Compound  Case  Method  Mean Ti-P bond length [Å]  Mean Ti-C bond length [Å]  Shortest intermolecular P-H contact [Å]  Shortest intermolecular C-H contact [Å]  Shortest intermolecular H-H contact [Å]
solid Ti(C10H18P3)2 (C10H18P3 has SMILES CC(C)(C)c1p[p-]c(C(C)(C)C)p1)  molecular crystal, space group C2221, 2 formula units per primitive cell, an ordered model of a disordered crystal  rev-vdW-DF2  2.541  2.410  2.82  2.77  2.36